Task: estimate the r²SCAN+rVV10 result for Fr2NaPuCl6 (Fm-3m).
Answer: theoretical minimum direct band gap 1.15 eV

Q: What does HSE06 give for tetragonal Mg$_{2}$AuInS$_{4}$ (magnesium gold indium sulfide) (I-42m)?
A: The theoretical minimum direct band gap is 2.16 eV, the theoretical band-gap energy (incl. SOC) is 2.05 eV and the theoretical SOC-corrected minimum direct gap is 2.05 eV.

Task: estimate the HSE06 result for triclinic CsCoSe$_{2}$O$_{8}$ (P-1).
Answer: theoretical minimum direct band gap 2.90 eV

Q: What does HSE06 give for Rb3Rh2O6 (R-3)?
A: The theoretical minimum direct band gap is 0.45 eV.

Task: estimate the HSE06 result for rhombohedral NiSc$_{7}$I$_{12}$ (nickel scandium iodide) (R-3).
Answer: theoretical minimum direct band gap 0.96 eV and theoretical band-gap energy (incl. SOC) 0.93 eV

Q: What does HSE06 give for trigonal KNaPaBr$_{6}$ (potassium sodium protactinium bromide) (P-31c)?
A: The theoretical minimum direct band gap is 3.40 eV.

Task: estimate the r²SCAN+U result for cubic Mn$_{4}$Be$_{3}$Si$_{3}$O$_{12}$Se (P-43n).
Answer: theoretical minimum direct band gap 3.77 eV

Task: estimate the HSE06 result for triclinic C$_{16}$H$_{14}$Cl$_{2}$N$_{2}$O$_{2}$ (P-1).
Answer: theoretical minimum direct band gap 2.73 eV and theoretical band-gap energy (incl. SOC) 2.64 eV

Q: What does HSE06 give for Cs2Na2USe4 (#12)?
A: The theoretical minimum direct band gap is 2.62 eV.

In the lab, MgO (Fm-3m) shows a band gap of 7.8 eV (direct). In the lab, MgO (rocksalt, Fm-3m) shows a band gap of 7.77 eV (300 K).
Task: estimate the HSE06 result for rhombohedral magnesium oxide (R-3m).
Answer: theoretical minimum direct band gap 5.85 eV and theoretical band-gap energy (incl. SOC) 5.84 eV

Q: What does HSE06 give for monoclinic CsRbPbS$_{2}$ (cesium rubidium lead sulfide) (C2/m)?
A: The theoretical minimum direct band gap is 1.89 eV, the theoretical band-gap energy (incl. SOC) is 1.53 eV and the theoretical SOC-corrected minimum direct gap is 1.84 eV.

Task: estimate the HSE06 result for orthorhombic NaAg$_{2}$Cl$_{5}$ (sodium silver chloride) (Cmcm).
Answer: theoretical minimum direct band gap 1.44 eV

Task: estimate the r²SCAN result for cubic Rb$_{2}$MgZnF$_{6}$ (rubidium magnesium zinc fluoride) (Fm-3m).
Answer: theoretical minimum direct band gap 6.59 eV

Task: estimate the HSE06 result for azurite Cu$_{3}$(CO$_{3}$)$_{2}$(OH)$_{2}$.
Answer: theoretical minimum direct band gap 3.98 eV

Task: estimate the HSE06 result for monoclinic TlH$_{2}$F$_{10}$As (P2$_{1}$/c).
Answer: theoretical minimum direct band gap 3.95 eV, theoretical band-gap energy (incl. SOC) 3.91 eV and theoretical SOC-corrected minimum direct gap 3.91 eV

Task: estimate the HSE06 result for hexagonal Ba$_{2}$RhNbO$_{6}$ (barium rhodium niobium oxide) (P6$_{3}$/mmc).
Answer: theoretical minimum direct band gap 3.14 eV and theoretical band-gap energy (incl. SOC) 2.97 eV

Task: estimate the r²SCAN result for Ca2YNbO6 (P21/c).
Answer: theoretical minimum direct band gap 4.06 eV

Q: What does HSE06 give for C20H40Ag2N2O6S8 (P-1)?
A: The theoretical minimum direct band gap is 4.38 eV and the theoretical band-gap energy (incl. SOC) is 4.34 eV.

Task: estimate the HSE06 result for rhombohedral TlAg$_{2}$GaF$_{6}$ (thallium silver gallium fluoride) (R-3).
Answer: theoretical minimum direct band gap 4.48 eV, theoretical band-gap energy (incl. SOC) 4.35 eV and theoretical SOC-corrected minimum direct gap 4.37 eV

Task: estimate the HSE06 result for Li3US4 (#13).
Answer: theoretical minimum direct band gap 2.38 eV

Task: estimate the HSE06 result for monoclinic NiB$_{2}$S$_{4}$O$_{16}$ (C2/c).
Answer: theoretical minimum direct band gap 5.71 eV

Experiment gives ZnTiO3 (R-3) a band gap of 3.1 eV.
Q: What does HSE06 give for orthorhombic zinc metatitanate (Cmc2$_{1}$)?
A: The theoretical minimum direct band gap is 4.14 eV and the theoretical band-gap energy (incl. SOC) is 4.06 eV.

Task: estimate the r²SCAN+rVV10 result for monoclinic SrPuCl$_{4}$ (strontium plutonium chloride) (C2/c).
Answer: theoretical minimum direct band gap 0.63 eV and theoretical band-gap energy (incl. SOC) 0.31 eV

Task: estimate the HSE06 result for hexagonal HfSbH (P-6m2).
Answer: theoretical minimum direct band gap 0.25 eV and theoretical band-gap energy (incl. SOC) 0.00 eV